aqueous cleavage of the Si-O bond of SiF-O at a bridgehead of the cage Si(OSiH2O)3SiH (a cluster model of SiO2) by F⁻, associative alternative to the lowest reaction path identified, at 1 M etchant with 3 more explicit waters
functional: PBE0-D3(BJ)/SMD//B3LYP-D4
remark: this method missed its lab check
Gibbs free energy of activation ΔG‡ at 25 °C for the greatest climb from the reactants or any previously reached minimum: 61.5 kJ/mol

amorphous In-Ga-O with In:Ga = 2:1, O atom (bonded to 3 In and 1 Ga; 3.59 Å from the defect) at interstitial H (charge +1; as a hydroxyl; nearest metals In at 2.3 Å, Ga at 2.4 Å, Ga at 2.7 Å, In at 3.0 Å and In at 3.2 Å)
functional: HSE06 on r²SCAN geometries
remark: such values missed their lab check; a learned potential made the glass
C_Q(¹⁷O): -2.41 MHz

parallel AlTe bilayer (GaSe prototype) translating from AbbA BccB to AbbA CaaC stacking, stacking listed bottom to top, anions in uppercase
functional: r²SCAN+rVV10
remark: not checked against measurements
change in the electrostatic potential step (top vacuum minus bottom vacuum): 38.3 mV
switchable P_2D (half the absolute change in vertical dipole per area): 0.169 pC/m
interlayer adhesion energy: 13.61 meV/Å^2
sliding activation barrier Ea: 15.94 meV per unit cell
barrier height per unit area along the sliding path: 1.107 meV/Å^2
maximum interlayer shear stress: 239 MPa

CuAu-I ordered InGaAs2 (space group P-4m2), Pd on Ga's site, In and Ga in alternate (001) planes (the real alloy is mostly random), charge -1
functional: r²SCAN
As Bader charge averaged over 3 atoms located 2.4 Å from the center of the defect: -0.50 e
atoms-in-molecules (AIM) charge of one arsenic atom 2.5 Å from the defect's center: -0.52 e
In Bader charge averaged over 4 atoms located 4.0 Å from the center of the defect: 0.69 e
In Bader charge averaged over 4 atoms located 4.1 Å from the center of the defect: 0.69 e
Ga Bader charge averaged over 4 atoms located 4.3 Å from the center of the defect: 0.66 e
atoms-in-molecules (AIM) charge of one arsenic atom 4.9 Å from the defect's center: -0.70 e

amorphous In-Zn-O with In:Zn = 1:2, Zn atom (with a share of the trapped electrons; neighbours O at 1.98, 2.00 and 2.01 Å; nearest metal In at 2.58 Å; 1.82 Å from the defect) at an O vacancy (charge 0; the missing O was bonded to 2 In and 2 Zn; nearest metals In at 1.8 Å, Zn at 1.8 Å, Zn at 2.5 Å, In at 2.7 Å and Zn at 3.1 Å)
functional: HSE06 ΔSCF on r²SCAN geometries
remark: not checked against measurements; a learned potential made the glass
ΔEB(Zn 2p) with respect to the pristine-film Zn average: 0.09 eV

SiH3CH3* → SiH2CH3* + H* on Si-terminated RhSi(011) (MnP type, b < a < c) with 20.2 Rh nm⁻² preadsorbed, cell cross-section 1.58 nm^2
functional: harmonic transition-state theory on r²SCAN+rVV10//rev-vdW-DF2
remark: the same calculation in rev-vdW-DF2 missed its lab check on clean surfaces' barriers; it may split as it lands; the saddle has no imaginary mode on a rigid slab; the saddle is mainly another motion than the bond's breaking; further bonds break past the saddle
log10(kf/s⁻¹) at 200 °C: 12.5
log10(kf/s⁻¹) at 300 °C: 12.4
log10(kf/s⁻¹) at 400 °C: 12.4

Ge vacancy defect near the (001) Ge/Al2O3 interface, interface 1: upper (001) face of Ge next to Al2O3, distance into Ge: 7.6 Å, site coordination: 4 Ge
functional: HSE
remark: one site in one model; one charge is only metastable; not converged with the cell's size; this method missed its lab check
E − Ev of Ge for the vertical 0 → -1 transition: 0.10 eV
ionic relaxation energy in charge state -1 after a vertical transition from charge state 0: 0.11 eV
E − Ev of Ge for the vertical -1 → 0 transition: -0.12 eV
ionic relaxation energy in charge state 0 after a vertical transition from charge state -1: 0.11 eV
mass-weighted displacement ΔQ between charge states 0 and -1: 3.1 amu^½ Å

formation of RhCl(CO)* and CO* from RhCl(CO)2* on rhodium (211) precovered with NH at an areal density of 7.5 × 10¹⁴ cm⁻², cell cross-section 1.07 nm^2
functional: harmonic transition-state theory on rev-vdW-DF2
remark: this method missed its lab check on clean surfaces' barriers; the layer rearranges into a higher form than its reference, and a lower one may exist; may be too fast, as any rise to the separated fragments isn't counted
log₁₀ of the reaction probability per gas-surface collision at 300 °C, without blocking by the layer: 0.0

F-modified α-Al2O3(0001) (O → 2 F, 5.1 nm⁻², from the bare surface), recoil ejection of AlF from the surface, AlF pushed outward along the surface normal as a whole, 2 Al-O and 2 Al-F bonds to the substrate, Al 1.15 Å under the highest atom, 1.37 nm² surface cell, 0 K
functional: r²SCAN molecular dynamics
remark: not checked against measurements
estimated outward kinetic energy of the ejected AlF3 after a recoil of 8.863 eV: 1.01 eV
estimated outward kinetic energy of the ejected AlF3 after a recoil of 11.21 eV: 2.58 eV
estimated outward kinetic energy of the ejected AlF3 after a recoil of 16.59 eV: 5.70 eV

hexagonal zirconium diboride (ZrB2) (space group P6/mmm), Si_Zr, element-rich limits at μi = μi(pure element) or where a vacancy formation energy reaches zero, other compounds neglected
functional: optB86b-vdW on r²SCAN geometries
remark: not checked against measurements; may not be converged with the cell's size
heat of solution of bulk silicon at the Zr-rich limit: 6.03 eV
heat of solution of bulk silicon at the B-rich limit: 2.87 eV

gaseous InH2(NH3), name: amminedihydridoindium
functional: binary-encounter-Bethe (BEB) theory on G0W0 levels//ωB97X-D3(BJ)
remark: not checked against measurements
ionization rate constant Kiz for Maxwellian electrons at Te = 2 eV: 1.1e-15 m³/s
ionization rate constant Kiz for Maxwellian electrons at Te = 3 eV: 5.2e-15 m³/s
ionization rate constant Kiz for Maxwellian electrons at Te = 5 eV: 2.2e-14 m³/s
ionization rate constant Kiz for Maxwellian electrons at Te = 10 eV: 8.2e-14 m³/s

Ti_i in amorphous Al3O3N, q = +2, average of the lowest-energy sites of the cells
functional: r²SCAN
remark: this method missed its lab check; a learned potential made the glass
nearest-neighbour distance from Ti: 1.90 angstrom

(101) surface of α-cristobalite SiO2 with a single-silanol density of 4.9 nm⁻², C atom (in C3H11AlNO3; bonded to 3 H and N; one of 3 alike) of the adsorbed product of the step O-AlH2(NMe3)* + O3 → O-AlH(NMe3)(OOOH)* (earlier: AlH3(NMe3) binds at O-H and loses H as H2), coverage = 0.61/nm2
functional: r²SCAN+rVV10
remark: the product may have lower forms
bond distance R(C–H): 1.09 angstrom
bond distance R(C–N): 1.48 angstrom
Δz above the uppermost heavy atom of the adsorbate-free surface: 1.9 angstrom

amorphous In-Ga-O with In:Ga = 1:2, O atom (neighbours Ga at 1.81 Å (which has 4 O), Ga at 1.90 Å (5 O), In at 2.08 Å (5 O)), sample 8, generated by quenching, no defect introduced, smeared by 1 eV, energy axis anchored to the peak position measured for ZnO
functional: r²SCAN with a full core hole
remark: such values missed their lab check; a learned potential made the glass
X-ray absorption onset E_onset at the O K edge (0.25 Mb criterion): 532.38 eV
O K-edge XAS centroid (528–548 eV): 538.94 eV
1st peak energy in O K-XANES (of 2 peaks): 534.7 eV
energy position of oxygen K-edge XANES peak 2 of 2: 536.7 eV

amorphous Ga-Zn oxide (Ga:Zn = 1:2), Zn atom (bonded to 4 O; to 5 O without the defect; 2.26 Å from the defect) at an O vacancy (charge 0; the missing O was bonded to 1 Ga and 3 Zn; nearest metals Ga at 1.4 Å, Zn at 1.6 Å, Zn at 2.2 Å, Zn at 2.3 Å and Zn at 3.2 Å)
functional: r²SCAN
remark: not checked against measurements; a learned potential made the glass; with the core hole its sign may differ
Zn 1s binding energy shift in the initial-state approximation, relative to the Zn mean in the pristine film: 0.28 eV
defect-induced initial-state shift in the Zn 1s binding energy of the same atom: 0.44 eV

(2×2) phase of fcc-site O on Ir(111) at 1/4 ML coverage, C atom (bonded to 3 C and Ir) of intact adsorbed (1,5-cyclooctadiene)(ethylcyclopentadienyl)iridium, coverage = 0.98/nm2
functional: RPBE ΔSCF on r²SCAN+rVV10 geometries
remark: not checked against measurements
core-level C 1s binding-energy shift (relative to C bonded to 3 C and Ir in gaseous Ir(EtCp)(cod), after adding the adsorbate-free surface's work function): 0.43 eV

clean β-Ga2O3(010) surface, F atom (bonded to 2 Ga of the surface) of reacted SiF4 (split into F3Si (on Ga and O) and F (on Ga)), coverage = 0.73/nm2
functional: HSE06 ΔSCF on r²SCAN+rVV10 geometries
remark: its lab check passed, but had no case like this; the surface is metastable, as it has a lower form; other products may be lower
F 1s core-level binding energy (CLBE, from the surface's pre-adsorption vacuum level, aligned to one measured peak): 691.38 eV

amorphous HfO2 with 6.7 F per nm², surface Hf atom (bonded to 6 O, and to F of the adsorbate; 3.8 Å below the adsorbate-free surface's top heavy atom; one of 2 alike) beside reacted NF3 (split into NO (with O from the slab, with no bond to the surface) and 3 × F (on Hf)), coverage 0.84 per nm²
functional: HSE06 ΔSCF on r²SCAN+rVV10 geometries
remark: its lab check passed, but had no case like this; one small patch, and a learned potential made the glass; the surface is metastable, as it has a lower form; its calibration, in a metal, may not carry over; other products may be lower; less sure for a transition metal in a compound
Hf 4f7/2 core-level binding energy (CLBE, from the surface's pre-adsorption vacuum level, aligned to one measured peak): 22.49 eV

4H-SiC (space group P63mc), B on C's site next to S on C's site, 4H polytype, charge 0, spin 1/2, on the hexagonal site of C and the quasi-cubic site of C, about C1 symmetry, nucleus: C with 4 Si at 1.88 to 1.89 Å, 3.56 Å from the atom with the most spin
functional: r²SCAN on HSE06 geometries
remark: probably depends on the cell's size; in a test radical the isotropic part was over 25% off the all-electron value
¹³C isotropic hyperfine parameter a_iso: 26.7 MHz
dipolar ¹³C hyperfine coupling constant T (A∥ = a_iso + 2T): 0.15 MHz

amorphous Ga-Zn oxide (Ga:Zn = 2:1), O atom (bonded to 3 Ga and 1 Zn; to 2 Ga and 1 Zn without the defect; 3.51 Å from the defect) at an O vacancy (charge +2; the missing O was bonded to 2 Ga and 1 Zn; nearest metals Zn at 2.2 Å, Ga at 2.9 Å, Ga at 3.4 Å, Ga at 3.4 Å and Zn at 3.4 Å)
functional: r²SCAN
remark: not checked against measurements; a learned potential made the glass; includes a lasting rearrangement of the glass; without the cell's charged background, about 0.2 eV higher per unit of positive charge; with the core hole its sign may differ
O 1s binding energy shift in the initial-state approximation, relative to the O mean in the pristine film: 0.14 eV
defect-induced initial-state shift in the O 1s binding energy of the same atom: 0.07 eV

Pbcn Hf0.5Zr0.5O2 (111) slab in vacuum (5 cation layers), hkl relative to a 4.9 Å × 5.7 Å × 5.2 Å cell, alternating Hf and Zr cation planes, each surface covered with 4 H2O per 48 Å² cell
functional: r²SCAN+rVV10
remark: not checked against measurements; the bare film is only metastable; some molecules are loosely bound and turn easily; sensitive to the arrangement of H
change in ionization potential relative to the bare film (from the bulk VBM, averaged over both surfaces): -0.72 eV

β-Si3N4(0001) with NH2 and NH coverages of 6.0 and 6.0 nm⁻², band of the antisymmetric N-H stretch of NH2 bonded to Hf (the higher in wavenumber of 2 such; one mode per cell) at the reacting site after the step N-H* + N-Hf(NH2)3* → (N)2Hf(NH2)2* + NH3 (earlier: HfCl4 binds at N-H and loses Cl as HCl, then NH3 replaces the grafted group's Cl with NH2, releasing HCl (three times)), supercell cross-section 1.5 nm²
functional: rev-vdW-DF2
remark: not checked against measurements; the product may have lower forms
per-cell infrared absorption intensity for light polarized normal to the surface: 0.3 km/mol

AbC AcB-stacked HfSSe on HfSe2, with HfSSe ordered S-Hf-Se from the bottom, site letters run upward, cations lowercase and anions uppercase, layers constrained to equal in-plane lattice constants
functional: r²SCAN+rVV10
remark: not checked against measurements
interlayer distance between facing atomic planes: 3.150 angstrom
potential step (top vacuum minus bottom vacuum): -23.3 mV
ω_shear (rigid layers): 11.8 cm^-1
rigid-layer compressional mode frequency: 26.7 cm^-1
electron transfer from the bottom layer to the top layer: -0.70 ×10¹² cm⁻²

gaseous CuCl(NH3), name: amminechlorocopper
functional: binary-encounter-Bethe (BEB) theory on G0W0 levels//ωB97X-D3(BJ)
remark: not checked against measurements
ionization rate constant Kiz for Maxwellian electrons at Te = 2 eV: 4.1e-16 m³/s
ionization rate constant Kiz for Maxwellian electrons at Te = 3 eV: 2.7e-15 m³/s
ionization rate constant Kiz for Maxwellian electrons at Te = 5 eV: 1.5e-14 m³/s
ionization rate constant Kiz for Maxwellian electrons at Te = 10 eV: 7e-14 m³/s